Computed values

r²SCAN+rVV10 run on thallium manganese zirconium selenide Tl2MnZr2Se6 (space group C2/m) finished: electric field gradient V_zz at Tl = -8.52 ×10²¹ V/m², Tl-site field-gradient asymmetry parameter = 0.28, electric field gradient V_zz at Mn = -0.58 ×10²¹ V/m², Mn-site field-gradient asymmetry parameter = 0.14, magnitude of the Mn quadrupole coupling constant = 4.61 MHz, highest zero-field quadrupole resonance frequency of the Mn nuclei = 1.38 MHz